Task: estimate the DFT-PBEsol result for the band of the O-H stretch of OH bonded to Si (2 modes per cell) at the reacting site before the step O-H* + HfCl4 → O-HfCl3* + HCl on SiO2 (amorphous, surface OH: 4.1 nm⁻²) (1.5 nm² cell) (remark: not checked against measurements; one small patch, and a learned potential made the glass; rough, from few k-points).
Answer: IR band intensity per simulation cell (sum over both field directions parallel to the surface) 110 km/mol

Task: estimate the DFT-PBEsol result for the band of the wag of H bonded to B and Si (mixed with the motion of the slab's own bonds; twist of BH2 bonded to two Si; one mode per cell) at the reacting site after the step B2H6(g) → BH3* + BH3(g) (at the two atoms of one dimer (bare Si and bare Si)) on otherwise H-covered Si(001)-2×1 (2.4 nm² cell) (remark: not checked against measurements; the product may have lower forms; less sure, as it couples to atoms that were held; rough, from few k-points).
Answer: IR band intensity per simulation cell (sum over both field directions parallel to the surface) 120 km/mol

Q: What does rev-vdW-DF2 give for the band of the N-H stretch of weakly hydrogen-bonded NH bonded to two Si (mixed with the N-H stretch of hydrogen-bonded NH bonded to two Si; one mode per cell) at the reacting site after the step Mo(CO)6 → Mo(CO)5* + CO on β-Si3N4(0001) with 6.0 NH2 and 6.0 NH per nm² (1.5 nm² cell) (remark: not checked against measurements; the product may have lower forms)?
A: The infrared intensity I⊥ (per cell, field perpendicular to the surface plane) is 6.9 km/mol.

Task: estimate the DFT-PBEsol result for the band of the antisymmetric deformation of CH3 bonded to O (6 modes per cell) at the reacting site after the step O-H* + Hf(OMe)4 → O-Hf(OMe)3* + MeOH on hydroxylated α-Al2O3(0001) slab bearing 15.3 bridging OH per square nanometer of surface (1.4 nm² cell) (remark: not checked against measurements; the product may have lower forms; rough, from few k-points).
Answer: IR band intensity per simulation cell (sum over both field directions parallel to the surface) 13 km/mol